DFT results

Within r2SCAN+rVV10, polar orthorhombic (Pca21) Hf0.5Zr0.5O2 with Be on 3.12% of the cation sites and compensating vacancies on 1.56% of the O sites (polar-phase (111) in-plane lattice, ε∥ = +2%, this phase in its lowest-energy epitaxial orientation, single quasirandom Zr16Hf15BeO63 supercell) is found to have an average volume per cation of 34.27 Å^3 and a σ∥ (mean in-plane stress, tensile positive) of 5.9 GPa.

Within r2SCAN+rVV10, polar orthorhombic (Pca21) Hf0.5Zr0.5O2 with Y on 6.25% of the cation sites and Ta on 6.25% of the cation sites ((001) film at 0% biaxial strain, one quasi-random Hf14Zr14Y2Ta2O64 cell, uniform polarization reversal through the tetragonal structure) is found to have a transition-state cell volume normalised by the number of cation sites of 33.76 Å^3 and a calculated energy gap (at the transition state) of 4.35 eV.

antipolar orthorhombic (Pbca) Hf0.5Zr0.5O2 with Eu on 6.25% of the cation sites and compensating vacancies on 1.56% of the O sites (stress-free, one quasi-random Hf15Zr15Eu2O63 cell) was studied in r2SCAN+rVV10, where its average volume per cation equals 33.74 Å^3.

Within r2SCAN+rVV10, rocksalt-structured GaN with 16.7% of its cation sites taken by Ca and 8.33% by Nb (0 GPa, Ga36Ca8Nb4N48 quasirandom supercell, single configuration) is found to have an average volume per cation of 21.88 Å^3.

strontium and titanium co-doped GaN, hexagonal BN-like polymorph with planarity enforced, 25% and 25% of cation sites respectively (0 GPa, Ga24Sr12Ti12N48 quasirandom supercell, single configuration) was studied in r2SCAN+rVV10, where its average volume per cation equals 26.71 Å^3 and its axial ratio c/a equals 1.359.

Within r2SCAN+rVV10, zinc- and zirconium-codoped wurtzite AlN, with 8.33% and 8.33% of cation sites occupied, respectively ((0001)-oriented film at +1% biaxial strain, single Al40Zn4Zr4N48 special quasirandom structure, lowest unconstrained polarization-switching path found for 48 formula units) is found to have a transition-state cell volume normalised by the number of cation sites of 22.17 Å^3, a saddle-point c/a ratio of 1.568 and a calculated energy gap (at the transition state) of 2.18 eV.

Within r2SCAN+rVV10, Ti-doped wurtzite Zn0.67Mg0.33O with Ti on 4.17% of cation sites and charge-compensating vacancies on 4.17% of cation sites (zero stress, single Zn28Mg16Ti2O48 SQS, lowest-energy unconstrained switching path found, 48 f.u. reversed) is found to have a transition-state cell volume normalised by the number of cation sites of 22.61 Å^3, a saddle-point c/a ratio of 1.359 and a calculated energy gap (at the transition state) of 2.33 eV.

Within r2SCAN+rVV10, calcium and silicon co-doped AlN, hexagonal BN-like polymorph with planarity enforced, 16.7% and 16.7% of cation sites respectively (on a wurtzite-phase (0001) template at +1% epitaxial strain, single quasirandom Al32Ca8Si8N48 supercell) is found to have an average volume per cation of 20.58 Å^3, an axial ratio c/a of 1.434 and a σ∥ (mean in-plane stress, tensile positive) of -19.0 GPa.

Within r2SCAN+rVV10, Zn0.67Mg0.33O, layered hexagonal, buckling suppressed by constraint, Ge dopant on 4.17% and compensating V_cation on 4.17% of cation sites (0 GPa, Zn28Mg16Ge2O48 quasirandom supercell, single configuration) is found to have an average volume per cation of 22.05 Å^3 and an axial ratio c/a of 1.256.

zinc- and tin-codoped wurtzite GaN, with 4.17% and 4.17% of cation sites occupied, respectively (zero stress, single Ga44Zn2Sn2N48 SQS, lowest-energy unconstrained switching path found, 48 f.u. reversed) was studied in r2SCAN+rVV10, where its transition-state cell volume normalised by the number of cation sites equals 23.51 Å^3, its saddle-point c/a ratio equals 1.646 and its calculated energy gap (at the transition state) equals 1.96 eV.

wurtzite GaN with Lu on 33.3% of the cation sites ((0001) film at -3% biaxial strain, one quasi-random Ga32Lu16N48 cell, lowest unconstrained path found for polarization reversal in 48 formula units) was studied in r2SCAN+rVV10, where its transition-state cell volume normalised by the number of cation sites equals 25.80 Å^3, its saddle-point c/a ratio equals 1.724 and its calculated energy gap (at the transition state) equals 2.29 eV.

wurtzite GaN with Mg on 18.8% of the cation sites and compensating vacancies on 6.25% of the N sites (stress-free, one quasi-random Ga39Mg9N45 cell, lowest unconstrained path found for polarization reversal in 48 formula units) was studied in r2SCAN+rVV10, where its transition-state cell volume normalised by the number of cation sites equals 24.27 Å^3, its saddle-point c/a ratio equals 1.644 and its calculated energy gap (at the transition state) equals 0.78 eV.

Within r2SCAN+rVV10, Si-doped wurtzite Al0.75Sc0.25N with Si on 6.25% of cation sites and charge-compensating vacancies on 2.08% of cation sites (ε = -3% (biaxial), (0001) film, Al32Sc12Si3N48 SQS supercell, collective wurtzite-to-wurtzite inversion via the layered-hexagonal geometry) is found to have a transition-state cell volume normalised by the number of cation sites of 19.86 Å^3, a saddle-point c/a ratio of 1.516 and a calculated energy gap (at the transition state) of 2.50 eV.

Ce-alloyed polar Pca2₁ HfO2 with Ce on 6.25% of cation sites ((001)-oriented film at +3% biaxial strain, single Hf30Ce2O64 special quasirandom structure, lowest unconstrained polarization-switching path found for 32 formula units) was studied in r2SCAN+rVV10, where its transition-state cell volume normalised by the number of cation sites equals 35.26 Å^3 and its calculated energy gap (at the transition state) equals 2.30 eV.

polar orthorhombic (Pca21) HfO2 with La on 6.25% of the cation sites and compensating vacancies on 1.56% of the O sites ((111) film at -2% biaxial strain, one quasi-random Hf30La2O63 cell, uniform polarization reversal with the polar and spacer layers swapping roles) was studied in r2SCAN+rVV10, where its transition-state cell volume normalised by the number of cation sites equals 33.42 Å^3 and its calculated energy gap (at the transition state) equals 4.18 eV.

wurtzite AlN with Li on 12.5% of the cation sites and P on 12.5% of the cation sites (stress-free, one quasi-random Al36Li6P6N48 cell, lowest unconstrained path found for polarization reversal in 48 formula units) was studied in r2SCAN+rVV10, where its transition-state cell volume normalised by the number of cation sites equals 20.81 Å^3, its saddle-point c/a ratio equals 1.608 and its calculated energy gap (at the transition state) equals 0.65 eV.